Simulation summary

Compound, Symmetry, Method, Result
orthorhombic Ti6Nb5Pd, "Immm, No. 71", r²SCAN, calculated band-gap energy 0.00 eV
tetragonal HfZrCo4B4, "P4/mmm, No. 123", r²SCAN, CIE L* 80; redness (a*) 1; CIELAB yellow-blue coordinate b* 9; C* value in CIELAB color space 9
monoclinic magnesium dodecahydro-closo-dodecaborate, "Cc, No. 9", r2SCAN+rVV10 shifted to the HSE06 gap, refractive index n (λ → ∞) 1.89; optical dielectric constant 3.56; index of refraction n for 589 nm light 1.92; long-wavelength refractive-index anisotropy 0.038; double refraction for 589 nm light 0.042; ν_d 39
orthorhombic Ca3Cu6Sn5, "Immm, No. 71", r²SCAN, interband ε_2 at 0.5 eV 42; interband ε_2 at 0.75 eV 37; interband ε_2 at 1 eV 37; interband ε_2 at 1.25 eV 29; interband ε_2 at 1.5 eV 26; interband ε_2 at 2 eV 17